Compound	Symmetry	System	Theory	Remark	Result
Si-Si bond cleavage in SiF₃-Si(OH)₃ (a cluster model of silicon) by HF₂⁻ in aqueous solution	-	3 additional explicit H₂O, etchant at 1 mol L⁻¹, associative reaction path	r2SCAN-D4/SMD//B3LYP-D4	this method missed its lab check; the change with temperature is unreliable	base-10 logarithm of the per-bond Eyring rate in s⁻¹ at 80 °C and an etchant concentration of 1 mol L⁻¹ 2.0
a-SiO₂ with 2.1 OSiMe3/nm² and 2.1 OH/nm²	-	C atom (in C11H20O2; bonded to 3 H and C; one of 6 alike) of reacted 2,2,6,6-tetramethyl-3,5-heptanedione (enol) (turned into C12H23O2 (with CH3 from the slab, on Si)), coverage 0.69 × 10¹⁴ cm⁻²	r2SCAN ΔSCF on r2SCAN+rVV10 geometries	its lab check passed, but had no case like this; one small patch, and a learned potential made the glass; the surface is metastable, as it has a lower form; other products may be lower	C 1s BE (vs. E_vac of the adsorbate-free surface, one-point calibration to experiment) 289.38 eV
non-crystalline In–Ga–Zn oxide with [In]:[Ga]:[Zn] = 1:2:1	-	O atom (neighbours Ga at 1.89 Å (which has 4 O), Ga at 1.94 Å (5 O), Ga at 1.95 Å (4 O); 3.29 Å from the defect) at an O vacancy (charge +2; the missing O was bonded to 1 In and 2 Ga; nearest metals Ga at 2.1 Å, Ga at 2.3 Å, In at 3.2 Å, In at 3.4 Å and Ga at 3.5 Å)	HSE06 ΔSCF on r2SCAN geometries	not checked against measurements; a learned potential made the glass; the structure isn't a minimum in HSE06; includes a lasting rearrangement of the glass; without the cell's charged background, about 0.2 eV higher per unit of positive charge	XPS chemical shift ΔE_b of the O 1s level relative to its mean in the defect-free film 0.89 eV
adsorbed SiH₃Cl on CoSi(100) (mixed Co/Si termination, PF₃ precoverage 4.3 nm⁻²)	-	slab cell with a surface area of 1.17 nm²	rev-vdW-DF2	it may split as it lands	d(Si_ads–Co_surf), shortest 2.37 Å; d(H_ads–Co_surf), shortest 1.52 Å; maximum Si-H bond length within the adsorbate 1.74 Å; r(Si–Cl) within the adsorbate 2.09 Å
substitutional N on an O site near the amorphous Al₂O₃/amorphous InGaZnO₄ interface	-	distance to interface 2 = 2.6 Å, in a-Al₂O₃, Al coordination number 2	TASK	one site in one model; a metastable level in HSE06; the glass itself may hold the carrier; not converged with the cell's size; its depth differs with its charge; the same calculation in HSE06 missed its lab check	ε(+2/+1) − E_VBM, a-InGaZnO₄ 0.39 eV
monoclinic HfO₂	P2₁/c	S(O)-La(Hf), charge 0, spin 1/2, on the O site with 3 Hf at a mean 2.08 Å, about C1 symmetry, nucleus: Hf with 7 O at 2.05 to 2.26 Å and 1 S at 2.74 Å, 2.74 Å from the atom with the most spin	PBEsol on HSE06 geometries	this charge is never the stable one	N↑ − N↓ in the atom's Voronoi cell -0.004 electrons
Ag interface diffusion at the Ru(0001) ∥ TiN(111) CSL interface (Ti termination)	-	coincidence-site match of 16:13 surface cells, θ = 13.9°, TiN strain 0.3%, 0.3%	r²SCAN	this method missed its lab check; an idealized interface	energy difference between substitutional Ag and the most stable state of Ag there 0.00 eV; ΔE(Ag_Ru–V_Ru) vs. the lowest-energy Ag configuration there 1.40 eV
rutile SnO₂	P4₂/mnm	Hg(Sn) defect, charge -1, spin 1/2, about C2h symmetry, nucleus: Sn with 6 O at 2.03 to 2.08 Å, 3.74 Å from the atom with the most spin, mean of 4 alike	PBEsol on HSE06 geometries	rough, as it's sensitive to the k-mesh; the isotropic part lacks core polarization	a_iso(¹¹⁹Sn) -30.7 MHz; anisotropic ¹¹⁹Sn hyperfine coupling constant b (A∥ = a + 2b) -5.10 MHz
corundum (Al₂O₃)	-	Zn(Al)-C(Al), charge +2, spin 1, about C1 symmetry, nucleus: O with 3 Al at 1.79 to 1.88 Å, 2.51 Å from the atom with the most spin	HSE06	-	smallest-magnitude principal value of the ¹⁷O hyperfine tensor -2.49 MHz; ¹⁷O HFC principal value A_ii (second largest in magnitude) -4.48 MHz; largest-magnitude principal value of the ¹⁷O hyperfine tensor -19.2 MHz; core spin-polarisation contribution to A_iso(¹⁷O) 4.87 MHz
reaction AlH2(N(CH3)3)* → AlH2* + N(CH3)3* on Al/Cu-terminated θ-CuAl2(101)	-	-	RPBE//rev-vdW-DF2	this method puts whole depositions too far uphill	reaction energy at infinite separation of the adsorbed species 0.30 eV
β-Si₃N₄	P6₃/m	Mg(Si)-Hf(Si), charge -1, spin 1/2, about Cs symmetry, nucleus: Si with 4 N at 1.64 to 1.77 Å, 3.43 Å from the atom with the most spin, mean of 2 alike	HSE06	the isotropic part lacks core polarization	Fermi-contact hyperfine coupling a for silicon-29 3.61 MHz; axial spin-dipolar term b of the ²⁹Si A-tensor (A∥ = a_iso + 2b) -0.49 MHz
Ge(100)-2×1 with the dangling bond of every dimer atom saturated by one Br	-	etch step (*Ge)2(*GeBr)GeBr + H2O(g) + H2O(g) → (*Ge)2(*GeBr)Ge(OH) + HBr(g) + H2O(g) (H2O replacing Br, with a second H2O as the proton's relay), A_cell = 1.28 nm²	RPBE//r2SCAN+rVV10	r2SCAN+rVV10 missed its lab check on barriers; the saddle may be that of another motion	ΔE‡ relative to the adsorbed reactants 0.85 eV; transition state energy E_TS referenced to the free reactants 1.22 eV; reverse activation energy relative to the adsorbed products 0.73 eV; overall energy barrier (largest increase from any state to a subsequent one, including desorption) 1.22 eV
NiSi2	Fm-3m	fluorite-type structure, in tension along [100], other stresses relaxed	GGA-PBEsol	past the first instability in r2SCAN	true tensile stress at 40% strain 27.6 GPa; true tensile stress at 42.5% strain 28.3 GPa; true tensile stress at 45% strain 29.1 GPa; true tensile stress at 47.5% strain 29.8 GPa; true tensile stress at 50% strain 30.5 GPa; true tensile stress at 52.5% strain 31.2 GPa
ZrSiO₄	I4₁/amd	N(O)-F(O), charge -1, spin 1/2, about Cs symmetry, nucleus: O with 1 Si at 1.61 Å and 2 Zr at 2.15 to 2.18 Å, 2.15 Å from the atom with the most spin	PBEsol on HSE06 geometries	this charge is never the stable one	Fermi contact hyperfine coupling a_iso of ¹⁷O 6.20 MHz; uniaxial hyperfine constant b of the oxygen-17 nucleus (A∥ = a + 2b) -1.03 MHz; N↑ − N↓ in the atom's Voronoi cell 0.030 electrons
Ga₇AlAs₈	F-43m	Cu(Ga) defect, chemically ordered alloy, 4a site, 4 As neighbors, mean bond length 2.46 Å	DD-RSH-CAM	spin-orbit coupling matters here, and is left out; may be too deep; less sure for a partly filled d or f shell; this method missed its lab check	(2-/-) charge transition level above the VBM 0.96 eV; (2-/-) charge transition level below the CBM 0.75 eV
a-La₂Si₂O₇	-	reaction Si-O + HBr → Si-Br + H-O of one molecule with one Si-O bond, one bond selected for low E_TS, r = 1.66 Å, CN(attacked Si) = 4 O, CN(leaving O) = 2 Si, θ(Si–O–Si) = 123°	r2SCAN on r2SCAN+rVV10 geometries	not checked against measurements; a learned potential made the glass; other bonds change too; the search is unsure in glasses with a metal; the molecule is no longer intact at the start	energy of the unreacted molecule adjacent to the bond vs. the isolated molecule and guest-free glass 1.22 eV
orthorhombic antipolar HfO₂ (space group No. 61, Pbca) containing tin on 6.25% of its cation sites	-	polar-phase (001) in-plane lattice, ε_∥ = -2%, this phase in its lowest-energy epitaxial orientation, single quasirandom Hf₃₀Sn₂O₆₄ supercell	LDA	not checked against measurements	calculated VBM–CBM gap (counting any defect levels) 3.9 eV
Mo3Al	Pm-3n	free-standing 0.74 nm diameter [111] nanowire, 24 atoms per repeat, as Al6Mo18	RPBE on rescaled r2SCAN geometries	this method missed its lab check on elements' work functions	work function Φ 3.60 eV
bare monoclinic ZrO2(-111)	-	F atom (in F4W; bonded to W, and to Zr of the surface; F-W 2.18 Å, F-surface Zr 2.10 Å) of the adsorbed product of the step WF5* → WF4* + F* (earlier: WF6 dissociates at its bond to F), coverage 0.75 per nm²	HSE06 ΔSCF on r2SCAN+rVV10 geometries	not checked against measurements; the product may have lower forms	F 1s binding energy minus that of F bonded to W in gaseous WF₆ -3.68 eV
amorphous In₂O₃	-	O atom (bonded to 4 In; to 3 In without the defect; 3.38 Å from the defect) at an O vacancy with one H 3.8 Å away (charge -1; as H on metal; the missing O was bonded to 3 In; the metals nearest to the vacant site are In at 1.8 Å, In at 1.9 Å, In at 2.2 Å, In at 3.5 Å and In at 3.5 Å)	r²SCAN	not checked against measurements; a learned potential made the glass; it may ionize in a larger cell; metals trap two of the electrons, and in HSE06 such forms are almost never as stable as charge +1; without the cell's charged background, about 0.2 eV higher per unit of positive charge; with the core hole its sign may differ	initial-state ΔBE(O 1s) vs. the O mean in the defect-free film -0.27 eV; O 1s binding energy shift in the initial-state approximation, relative to the same atom without the defect -0.02 eV
clean RuAl(110) surface with an adsorbed Ti_2 cluster	-	minimum-energy configuration found, non-reacted with the surface	GGA-PBEsol	the same calculation in r2SCAN+rVV10 missed its lab check	per-atom dissociation energy of the supported cluster into isolated adatoms -0.12 eV; energy required to detach a single atom from the cluster onto the bare surface as an isolated adatom -0.23 eV; energy per atom relative to the bulk metal -0.64 eV; per-atom atomization energy of the supported cluster, to free atoms and the bare surface 6.46 eV
gallium zinc oxide (amorphous, 1 Ga per 1 Zn)	-	Ga atom (with a share of the trapped electrons; neighbours O at 1.85, 1.92 and 1.94 Å; nearest metal Zn at 2.43 Å; 1.47 Å from the defect) at an O vacancy with one H 2.8 Å away (charge -1; as H on metal; the missing O was bonded to 2 Ga and 1 Zn; the metals nearest to the vacant site are Ga at 1.5 Å, Zn at 1.9 Å, Ga at 2.1 Å, Zn at 3.3 Å and Ga at 3.4 Å)	HSE06 on r2SCAN geometries	such values missed their lab check; a learned potential made the glass; metals trap two of the electrons	⁷¹Ga quadrupolar coupling constant C_Q 23.4 MHz; EFG tensor asymmetry 0.77
wurtzite AlN	-	Hf(Al) defect, charge 0, spin 1/2, about Cs symmetry, nucleus: Hf with 5 N at 2.02 to 2.94 Å, part of the defect and with the most spin	HSE06	hardly checked against measurements for such a metal; the orbital term is left out, and may be large; the isotropic part lacks core polarization	Hf-177 isotropic HFCC 116 MHz; ¹⁷⁷Hf anisotropic hyperfine parameter b (A∥ = a + 2b) 25.2 MHz
amorphous Ga2O3	-	reaction Ga-O + NH3 → Ga-NH2 + H-O of one molecule with one Ga-O bond, at one 1.78 Å bond picked for a low transition state, with the attacked Ga bonded to 4 O, and the leaving O to 2 Ga at an angle of 140° to the bond	r2SCAN+rVV10	a learned potential made the glass; other bonds change too	zero-point vibrational energy correction for the pre-reactive complex with respect to the separated molecule and glass 0.17 eV
amorphous InGaZnO₄ generated with a cooling rate of 270 K/ps	-	O atom (neighbours Ga at 1.90 Å (which has 5 O), Ga at 2.00 Å (5 O), In at 2.16 Å (4 O); 3.54 Å from the defect) at an O vacancy with one H 3.7 Å away (charge 0; as H on metal; the missing O was bonded to 2 In and 1 Ga; the metals nearest to the vacant site are In at 2.0 Å, Zn at 2.2 Å, Zn at 2.6 Å, Zn at 2.7 Å and Ga at 2.9 Å)	HSE06 on r2SCAN geometries	not checked against measurements; a learned potential made the glass; it may ionize in a larger cell	isotropic ¹⁷O hyperfine constant a_iso -66.5 MHz; ¹⁷O hyperfine principal value (smallest in magnitude) -55.4 MHz; principal ¹⁷O HFCC (middle in magnitude) -55.8 MHz; largest-magnitude principal value of the ¹⁷O hyperfine tensor -88.2 MHz
hexagonal BN	-	V(N)-B(N), at the measured lattice, charge 0, spin 1/2, about Cs symmetry, nucleus: B with 2 N at 1.44 to 1.47 Å and 1 B at 1.63 Å, 1.63 Å from the atom with the most spin	HSE06	in a test radical the isotropic part was over 25% off the all-electron value	isotropic ¹¹B hyperfine coupling constant -12.4 MHz; b(¹¹B) (A∥ = a + 2b) 3.16 MHz
gaseous S(NMe2)2	-	name: bis(dimethylamido)sulfur	binary-encounter-Bethe (BEB) theory on G0W0 levels//ωB97X-D3(BJ)	not checked against measurements	σ_ion (total, electron impact, 70 eV) 21.1 Å²; σ_ion (total, electron impact, 100 eV) 20.4 Å²; σ_ion (total, electron impact, 200 eV) 16.0 Å²; σ_ion (total, electron impact, 500 eV) 9.28 Å²; σ_ion (total, electron impact, 1000 eV) 5.60 Å²
the aqueous oxidation of the Si-H bond of Si(CH3)3-H (a cluster model of hydrogen-rich SiC or SiCO) by peracetic acid	-	3 further explicit waters, etchant at 1 mol/L, one-step oxidation	ωB97M-V/SMD//B3LYP-D4	this method missed its lab check	reactant-complex free energy at 25 °C, referenced to the free reactants 21.5 kJ/mol; ΔG(separated reactants → product complex) at 25 °C -423.2 kJ/mol
bare (110) surface of In₀.₅Ga₀.₅As	-	etch step *Ga + *AsH2 + HCl(g) → *Ga-Cl + AsH3(g) (HCl turning AsH2 into AsH3, with its Cl going to Ga; once the site has reacted with 2 HCl), A_cell = 1.46 nm²	HSE06-D3(BJ)//r2SCAN+rVV10	not checked against measurements; other bonds change too; the alloy is an ordered stand-in	net energy change from separated reactants to separated products at the best site located -0.56 eV
reaction Ni(iPr-amd)2* → Ni(iPr-amd)* + iPr-amd* on Al-terminated Ni2Al3(10-11)	-	iPr-amd: N,N'-diisopropylacetamidinate	r2SCAN+rVV10//rev-vdW-DF2	this method puts whole depositions too far uphill	reaction energy at infinite separation of the adsorbed species -1.32 eV
oxidative addition reaction PtCl₂(CO) + Cl₂ → PtCl₄(CO) in the gas phase	-	-	r2SCAN-D4//ωB97X-D3(BJ)	the same calculation in ωB97M-V missed its lab check on transition metals' reaction enthalpies	ΔH_r(T = 298 K) -72.7 kJ/mol
Pt_2 on single-layer MoSe₂	-	most stable isomer not lying flat on the surface	r2SCAN+rVV10	-	minimum Pt–Pt distance within the cluster 2.36 Å; closest contact with a surface Se atom 2.46 Å; cluster charge by Bader (QTAIM) partitioning -0.22 e; net Hirshfeld spin moment of the cluster 1.6 μ_B; adhesion energy relative to the free cluster frozen in its supported geometry (positive = bound) 2.17 eV